First-principles data

Compound; Symmetry; Case; Theory; Remark; Result; experiment
Nb₅Te₄; I4/m, #87; -; r2SCAN meta-GGA; -; "cell parameter a 10.37 Å; c-axis length 3.705 Å; density ρ 8.126 g/cm^3; mean nearest-neighbour distance 2.806 Å; minimum first-shell distance around Te 2.788 Å; maximum distance from Te to its first-shell neighbors 3.018 Å"; a = 10.231, c = 3.719 Å (Ti5Te4 type)
La2Dy2Ge2O; I4/mmm; -; r2SCAN meta-GGA; -; total magnetic moment per atom 1.44 Bohr magnetons per atom; -
CdSb₂; I4₁22, #98; -; DFT-LDA; -; bulk elastic modulus 40 GPa; -
CuIrNbRu; Pmmm, #47; +2.4% biaxial strain in (001), no Poisson relaxation; rMGGAC; -; "D(E) averaged from about 0.2 eV below to about 0.2 eV above EF 0.924 states/eV per atom; average band velocity magnitude at EF 2.839 10⁵ m/s"; -
AlCuIrNi; Pmmm, #47; -; HSE06 hybrid DFT; -; calculated energy band gap 0.00 eV; -
MnRuZn4; Immm; -; DFT-LDA; not the ground state; "D(E) averaged from about 0.2 eV below to about 0.2 eV above EF 0.422 states/eV per atom; spin polarization near EF -16.52 %; highest spin moment of any atom 3.353 μB"; -
ZrAl3-type InPd₃; -; -0.5% (110) biaxial strain; DFT (PBEsol); -; "D(E) averaged from about 0.2 eV below to about 0.2 eV above EF 0.506 states/eV per atom; E_strain 0.573 meV atom⁻¹; mean biaxial stress (tension positive) -1.153 GPa"; -
CdCl₃H₃S; Pm, #6; -; HSE06+D3(BJ); -; calculated energy band gap 3.01 eV; -
F₆HgP₆Zn₂; C2/m, #12; -; vdW-DF-C09; -; lowest ω_opt(Γ) (< 0 if imaginary) -62.51 1/cm; -
AgAlCl₆FrK; F-43m, #216; -; PET-MAD-S 1.6 (machine-learned potential); -; V/N 26.3 Å3/atom; -
HgMg₂Te₄Zn; Pmm2, #25; -; HSE06 hybrid DFT; -; energy relative to the ordered Pm structure 2.006 meV atom⁻¹; -
C₅H₁₂N₂S; P2₁/c, #14; external pressure of 2 GPa; rVV10; doubtful: the cell isn't fully relaxed; hole conductivity effective mass (directional harmonic mean) 3.075 mₑ; -
Pb4Cd2Se5Te; P-3m1; -; r2SCAN meta-GGA; -; V/N 28.0 Å3/atom; -
TiPt7; P-6m2; -; PET-OMat-S (machine-learned potential); -; "elastic stiffness constant C44 53.19 GPa; VRH Poisson's ratio 0.378; isotropic aggregate VP 4.116 km s⁻¹; vt (polycrystal) 1.822 km s⁻¹; Debye temperature ΘD from the average sound velocity 245.0 K"; -
AlPo₂Tl; I4/mcm, #140; -; PET-MAD-S 1.6 (machine-learned potential); without LO-TO splitting; maximum zone-center phonon frequency (no LO-TO splitting) 321 1/cm; -
SeSnTe; P1, #1; keeping the GeSeTe lattice; rev-vdW-DF2; -; calculated energy band gap 0.00 eV; -
AuFeGa₂Rh₄; P4/mmm, #123; -; DFT-LDA; -; "orbital moment of the most magnetic element 0.072 μB; VRH Poisson's ratio 0.367; isotropic aggregate VP 5.115 km s⁻¹; vt (polycrystal) 2.342 km s⁻¹; Debye temperature ΘD from the average sound velocity 330.2 K"; -
Au₂GaInS₄; P222₁, #17; -; MGGAC; -; me* 0.11 mₑ; -
tetragonal silver gallium sulfide; -; -0.8% (110) biaxial strain; HSE06 hybrid DFT; -; "cell parameter a 5.763 Å; c-axis length 10.37 Å; density ρ 4.663 g/cm^3; mean nearest-neighbour distance 2.350 Å; minimum first-shell distance around S 2.282 Å; maximum distance from S to its first-shell neighbors 2.566 Å"; unstrained AgGaS2 (I-42d): a = 5.757 Å, density = 4.58 g/cm³
MgNa₂S₄Ti; I-42m, #121; -; TASK; -; hole conductivity effective mass (directional harmonic mean) 0.933 mₑ; -
LuSbO3; R3m; -; MACE-MPA-0 (machine-learned potential); -; "Hill-averaged shear modulus GH 33.78 GPa; Hill Young's modulus EH 89.44 GPa; ω_max(Γ) of the simulation cell 691.8 1/cm; VRH Poisson's ratio 0.324; isotropic aggregate VP 4.406 km s⁻¹; vt (polycrystal) 2.249 km s⁻¹"; -
CoIn₂Sc₃; P4/mmm, #123; external pressure of 5 GPa; r2SCAN meta-GGA; -; total magnetic moment per atom 0.07 Bohr magnetons per atom; -
Cs2UO2Cl4; C2/m; +3% biaxial strain in the (010) plane; r2SCAN meta-GGA; -; "E_strain 4.080 meV atom⁻¹; mean biaxial stress (tension positive) 0.708 GPa"; -
Mo₃S₂Se₂Te₂; Cm, #8; external pressure of 4.5 GPa; r2SCAN+rVV10; -; hole conductivity effective mass (directional harmonic mean) 0.809 mₑ; -
Na₃O₄Pu; Fmmm, #69; +3.6% biaxial strain in (001), no Poisson relaxation; PET-OMat-S (machine-learned potential); -; "E_strain 14.65 meV atom⁻¹; mean biaxial stress (tension positive) 4.487 GPa"; -
C₄Se₆; P2₁/c, #14; external pressure of 2 GPa; r2SCAN+D3(BJ); doubtful; hole conductivity effective mass (directional harmonic mean) 0.702 mₑ; -
CuInSn; R-3m; -; DFT (PBEsol); -; lowest ω_opt(Γ) (< 0 if imaginary) 44.86 1/cm; -
AsCa₂Ni₃; R-3m, #166; -; DFT (PBEsol); -; ΔHf -0.41 eV atom⁻¹; -
MgPb₂SSnTe₃; Pm, #6; -; PET-MAD-S 1.6 (machine-learned potential); -; lowest ω_opt(Γ) (< 0 if imaginary) 33.19 1/cm; -
CdPb₄S₄Te; I4/m, #87; ε_[100] = +1%, uniaxial; HSE06 hybrid DFT; -; calculated energy band gap 1.25 eV; -
Ca₂FeRh₃; R-3m, #166; -; SevenNet-0 (machine-learned potential); not the ground state; "Hill-averaged shear modulus GH 27.30 GPa; Hill Young's modulus EH 74.50 GPa; elastic stiffness constant C11 138.1 GPa; elastic stiffness constant C12 75.50 GPa; elastic stiffness constant C13 62.32 GPa; elastic stiffness constant C33 148.6 GPa"; -
Fe₂Ge₂LaTi; P-3m1, #164; -; SevenNet-l3i5 (machine-learned potential); without LO-TO splitting; maximum zone-center phonon frequency (no LO-TO splitting) 256 1/cm; -